Simulation summary

compound, space group, system, method, remark, result
SrCuAsF, P4/nmm, -, PET-MAD-S 1.6 (machine-learned potential), -, G_VRH 27.94 GPa; aggregate Young's modulus Y (VRH) 73.88 GPa; c11 106.3 GPa; c12 48.66 GPa; c13 59.33 GPa; c33 79.20 GPa
Rb4NiO4, C2/m, -, HSE, -, "near-Fermi-level density of states (DOS, window half-width ≈ 0.4 eV) 0.003 states/eV per atom; maximum atom-resolved spin moment 1.126 Bohr magnetons"
In₅Se₆, C2/m, "point defect Ga(In) (site 2 of 3), 1 in 15", TM, -, "near-Fermi-level density of states (DOS, window half-width ≈ 0.4 eV) 0.249 states/eV per atom"
NaGaAs(001) slab, C2/m, 14.2 Å film, vdW-DF-C09, -, ionization potential (IP) 2.70 eV
La₄PdSeS₂, P2/m, -, MACE-MPA-0 (machine-learned potential), -, mean atomic volume 27.0 Å^3/atom
Cu₂HgGeS₃Te(010) slab, Cm, 4.0 Å film, HISS+SOC, -, theoretical minimum direct band gap 2.586 eV
ordered ZnTe₀.₂₅S₀.₇₅, P4̄3m, -, GGA-PBEsol, -, theoretical bandgap energy 1.18 eV
Ca2FeO3Br, P4/nmm, -, LDA, not the ground state, total magnetic moment per atom 0.62 μB/atom
WPd₂Ag, P4/mmm, -, EAM (force field), -, G_VRH 32.98 GPa; aggregate Young's modulus Y (VRH) 91.09 GPa; c11 204.4 GPa; c12 74.34 GPa; c13 109.3 GPa; c33 153.2 GPa
WRh₂Cu, I4/mmm, -, r²SCAN+SOC, -, formation energy per atom -0.16 eV per atom
ordered Cd₀.₂Zn₀.₈Se₀.₈Te₀.₂(010) slab, Imm2, 8.2 Å film, HSE, -, theoretical minimum direct band gap 1.934 eV
Sr₃Al₂SnGe, Imm2, -, GGA-PBEsol, without LO-TO splitting, highest optical phonon frequency at Γ 388 cm⁻¹
barium cuprate, P4/mmm, -, HSE12s, -, theoretical bandgap energy 0.00 eV
Cs₃GaF₆(112̄0) slab, R3̄, 13.4 Å film, GGA-PBEsol, -, theoretical minimum direct band gap 5.343 eV
Ca₂LaYIr₂Zn₂, C2, -, optB88-vdW, doubtful: it includes the strain energy of another functional's geometry, formation energy referenced to the Amm2 phases of CaLaIrZn and CaYIrZn 1.202 meV atom⁻¹
MgIn2, P-62m, "(10-10) surface, 9.7 Å film", r²SCAN, -, workfunction 3.71 eV
D88 Zr₅Si₃, -, "point defect Bi(Zr) (8-fold site), 1 in 20", GGA-PBEsol, -, "near-Fermi-level density of states (DOS, window half-width ≈ 0.4 eV) 0.578 states/eV per atom"
SrAu₁₁Cu, P1̄, "point defect V(Au)[0] (next to 9 Au and 1 Cu), 26-atom cell", r²SCAN+SOC, doubtful, "near-Fermi-level density of states (DOS, window half-width ≈ 0.4 eV) 0.267 states/eV per atom"
α-lead dioxide, Pbcn, "point defect Fe(Pb), 1 in 8", r²SCAN+rVV10, -, theoretical highest occupied to lowest unoccupied eigenvalue gap 0.000 eV
Ir8Rh, I4/mmm, "(100) surface, 12.2 Å film", r²SCAN, -, workfunction 4.91 eV
HfCo₂Ga, P6₃/mmc, "point defect V(Ga)[0], 32-atom cell, from the pure elements", r²SCAN, "doubtful: the cells may be in different spin or electronic states, so their differences needn't come from the stated change", E_f 1.65 eV
Ba₂RhNi, R3m, "point defect V(Ba)[0] (site 1 of 2), 28-atom cell", GGA-PBEsol, -, "near-Fermi-level density of states (DOS, window half-width ≈ 0.4 eV) 1.065 states/eV per atom; near-EF spin polarization 3.79 %; total magnetization of the cell 2.258 Bohr magnetons; maximum atom-resolved spin moment 0.044 Bohr magnetons"
YPd3Au4, I4/mmm, "(100) surface, 10.2 Å film", HSE, -, workfunction 4.48 eV
Ba₂ZnBiSb, Cmc2₁, -, HSE, -, mean Sb–neighbor distance (2 nearest neighbors) 2.806 Å